| Compound | Symmetry | System | Functional | Em (3D) [eV] |
|---|---|---|---|---|
| potassium trisulfide | Cmc21, no. 36 | V_K migration, ion charge: 1, path: the easiest that leads in all three directions | r²SCAN+rVV10 on a learned potential's paths | 0.61 |